Formula & Space group & System & Method & Remark & Result \\
\hline
Sr$_{2}$Ca$_{2}$NiCo$_{3}$ & Pmm2, #25 & (1+1) SL & PBEsol & - & magnetic moment per atom 0.3 μB per atom \\
LiIr$_{2}$Si & Fm$\bar{3}$m, #225 & - & PBEsol & - & electronic DOS in a window of about ±0.4 eV centered on the Fermi energy 0.314 states/eV per atom; isotropic shear modulus μ (Hill approximation) 139.1 GPa; Young's modulus E in the Hill approximation 352.7 GPa; elastic stiffness coefficient c$_{11}$ 466.4 GPa; elastic stiffness coefficient c$_{12}$ 146.1 GPa; elastic stiffness coefficient c$_{44}$ 126.6 GPa \\
YPt2Ga2 & P4/nmm & - & AM05 & - & electronic DOS in a window of about ±0.4 eV centered on the Fermi energy 0.507 states/eV per atom \\
NbAsP & P2/c, #13 & (2+2) SL & r2SCAN & - & crystal density 6.427 g/cm³; average nearest-neighbor distance ⟨d$_{NN}$⟩ 2.523 Å; lattice parameter a 7.693 Å; unit cell dimension b 6.720 Å; c lattice constant 9.119 Å; β angle of the conventional unit cell 119.3 deg \\
Cu$_{2}$AlGaO$_{4}$ & P$\bar{3}$m1, #164 & (1+1) SL & PBEsol & - & average high-frequency dielectric constant 5.884; static refractive index n(0) averaged over directions 2.426 \\
B$_{2}$AsP & P$\bar{4}$m2, #115 & (1+1) SL & HSE06+BSE & - & median optical transition energy E$_{med}$ 5.959 eV \\
KAgBr$_{2}$ & Pmmm, #47 & (3+3) SL & PBEsol & - & average high-frequency dielectric constant 3.953; static refractive index n(0) averaged over directions 1.988 \\
YZn$_{2}$AlGa & Pma2, #28 & (2+2) SL & r2SCAN & - & electronic DOS in a window of about ±0.4 eV centered on the Fermi energy 0.233 states/eV per atom \\
Cs$_{2}$Cd$_{2}$PSb & P4mm, #99 & - & PBEsol & - & computed energy gap 0.0 eV \\
Zr$_{4}$NiCo & I422, #97 & - & r2SCAN & - & crystal density 7.330 g/cm³; average nearest-neighbor distance ⟨d$_{NN}$⟩ 2.714 Å; lattice parameter a 6.383 Å; c lattice constant 5.366 Å; average distance between Ni and its 10 nearest neighbours 2.720 Å \\
MoCo$_{4}$Pt & F$\bar{4}$3m, #216 & - & AM05 & doubtful & electronic DOS in a window of about ±0.4 eV centered on the Fermi energy 1.502 states/eV per atom; degree of spin polarisation around E$_{F}$ -47.41 %; max. atomic spin moment m$_{s}$ 1.208 Bohr magnetons \\
InAu$_{2}$Sb & Amm2, #38 & - & r2SCAN & - & V/N 22 Å3/atom \\
Rh$_{2}$CoAl$_{3}$ & Cmmm, #65 & - & PBEsol+DMFT & - & computed energy gap 0.0 eV \\
CdSiN$_{2}$ & I$\bar{4}$2d, #122 & - & LAK & - & average electron effective mass 0.33 mₑ \\
ZrNb$_{2}$N & P4/nmm, #129 & - & BEEF-vdW & - & reflectance (589 nm) 60.40 %; index of refraction at 589 nm 2.671; extinction coefficient k at 589 nm 3.675; index of refraction at 193 nm 1.491; extinction coefficient k at 193 nm 2.292 \\
HgSnSe & Cmme, #67 & - & SCAN & - & reflectance (589 nm) 55.33 %; index of refraction at 589 nm 4.450; extinction coefficient k at 589 nm 3.185; index of refraction at 193 nm 0.936; extinction coefficient k at 193 nm 1.623 \\